DFT results

crystal & space group & functional & direct optical absorption onset E_onset at 1 μm⁻¹ [eV] & calculated energy difference ΔE (absorption onset minus band gap) [eV] & direct optical absorption onset E_onset at 10 μm⁻¹ [eV] & direct-transition absorption coefficient α(589 nm) [per μm] & ideal solar cell efficiency η (thickness L = 0.5 μm, direct absorption) [%] \\
\hline
RbBa2NpO5 & Immm & r2SCAN shifted to the HSE06 gap & 3.60 & 0.58 & 5.38 & 0.00 & 1.0 \\
La2MnO5 & P2_1/c & r2SCAN+U shifted to the HSE06 gap & 2.86 & 0.06 & 3.38 & 0.00 & 6.1 \\
CsNI & C2/m & r2SCAN+rVV10 shifted to the HSE06 gap & 4.60 & 0.16 & 6.04 & 0.00 & 0.0 \\
LiNbO3 & Pbcm & r2SCAN shifted to the HSE06 gap & 4.48 & 0.16 & 4.68 & 0.00 & 0.0 \\
CoCl2·2H2O & C2/m & r2SCAN+U+rVV10 shifted to the HSE06 gap & 4.94 & 0.36 & 6.14 & 0.00 & 0.0 \\
NaTl2YCl6 & R-3 & r2SCAN+rVV10 shifted to the HSE06 gap & 5.24 & 0.08 & 5.49 & 0.00 & 0.0 \\
K2PbCl4F2 & C2/m & r2SCAN+rVV10 shifted to the HSE06 gap & 3.57 & 0.57 & 3.90 & 0.00 & 1.0 \\
C12H10ClFN2O2 & P-1 & r2SCAN+rVV10 shifted to the HSE06 gap & 3.92 & 0.08 & 3.95 & 0.00 & 0.1 \\
C12H9NO4 & P-1 & r2SCAN+rVV10 shifted to the HSE06 gap & 3.90 & 0.05 & 4.43 & 0.00 & 0.1 \\
PbH4Se & Cmcm & r2SCAN+rVV10 shifted to the HSE06 gap & 2.90 & 0.15 & 2.90 & 0.00 & 5.4 \\
C8H9ClN4O & P-1 & r2SCAN+rVV10 shifted to the HSE06 gap & 4.42 & 0.08 & 4.58 & 0.00 & 0.0 \\
Rb3TlBr4 & I4/mmm & r2SCAN+rVV10 shifted to the HSE06 gap & 4.26 & 0.02 & 4.41 & 0.00 & 0.0 \\
BaYb2NiO5 & Immm & r2SCAN+U shifted to the HSE06 gap & 3.62 & 0.04 & 3.67 & 0.00 & 0.8 \\
RbCa2PuCl8 & P2/m & r2SCAN+rVV10 shifted to the HSE06 gap & 5.99 & 2.38 & 6.11 & 0.00 & 0.0 \\
Ba(SeH)I & C2/m & r2SCAN+rVV10 shifted to the HSE06 gap & 4.52 & 0.23 & 4.86 & 0.00 & 0.0 \\
C12H10Br2CdN4S4 & P2_12_12 & r2SCAN+rVV10 shifted to the HSE06 gap & 3.59 & 0.23 & 4.18 & 0.00 & 0.9 \\
KBaYSi2O7 & P2_1/c & r2SCAN shifted to the HSE06 gap & 7.22 & 0.73 & 7.65 & 0.00 & 0.0 \\
Am3CmV4O16 & C222 & r2SCAN shifted to the HSE06 gap & 3.13 & 0.04 & 4.58 & 0.00 & 2.1 \\
LiCoAlF6 & P4_2nm & r2SCAN+U shifted to the HSE06 gap & 7.32 & 2.03 & 9.19 & 0.00 & 0.0 \\
Sr2InGaO5 & Cmc2_1 & r2SCAN shifted to the HSE06 gap & 4.04 & 0.16 & 5.00 & 0.00 & 0.0 \\
BaYScO4 & Pnma & r2SCAN shifted to the HSE06 gap & 5.65 & 0.37 & 6.11 & 0.00 & 0.0 \\
Nb9O21(PO4) & I-4 & r2SCAN shifted to the HSE06 gap & 4.26 & 0.57 & 4.62 & 0.00 & 0.0 \\
LiTlHgF4 & P2_1/m & r2SCAN+rVV10 shifted to the HSE06 gap & 3.95 & 0.50 & 4.47 & 0.00 & 0.3 \\
C12H24INaO6 & R-3 & r2SCAN+rVV10 shifted to the HSE06 gap & 5.82 & 0.09 & 5.92 & 0.00 & 0.0 \\